Q: What does r²SCAN give for InAl5As6 (space group Pmm2)?
A: The V/N is 23.7 Å³/atom.

Task: estimate the GGA-PBE result for Nb4AsP3 (space group Cm) (+1.6% biaxial strain in the (100) plane).
Answer: lattice parameter a 11.84 Å, cell length b 3.415 Å, unit-cell parameter c 6.898 Å, volumetric mass density 6.715 g/cm3, mean nearest-neighbour (NN) spacing 2.561 Å and minimum first-shell coordination distance d_min of P 2.547 Å

Q: What does MACE-MPA-0 (machine-learned potential) give for SiSn (space group Pmma) (-2% uniaxial strain along [010])?
A: The frequency of the lowest Γ-point optical mode (negative values denote imaginary frequencies) is 67.52 cm-1.

Q: What does r²SCAN give for the vanadium niobium oxide VNbO4 (space group Pc) (-0.8% biaxial strain in the (001) plane)?
A: The density of states within about 0.4 eV of the Fermi energy is 0.252 states/eV per atom, the spin polarisation in the vicinity of the Fermi level is 89.21 % and the maximum site-projected spin moment is 1.724 Bohr magnetons.

Task: estimate the optB88-vdW result for chalcopyrite-type LiPN2.
Answer: CBM effective mass 0.46 m_e

Q: What does PBEsol+D3(BJ) give for the sodium gallium bromide NaGaBr4 (space group Cmcm) (remark: doubtful: it includes the strain energy of another functional's geometry)?
A: The E_form is -1.31 eV/atom.

Task: estimate the PBE0@PBE result for the yttrium oxide Y2O3 (space group R-3c) (-2.4% biaxial strain in the (11-20) plane).
Answer: calculated bandgap energy 6.77 eV
Measurements on unstrained Y2O3 (Ia-3) find a band gap of 5.6 eV (approximate value).

Q: What does GLLB-SC give for the hafnium titanium oxide HfTi3O8 (space group C2/m) (+1.2% shear strain between [001] and [010]) (remark: doubtful)?
A: The CBM effective mass is 1.24 m_e.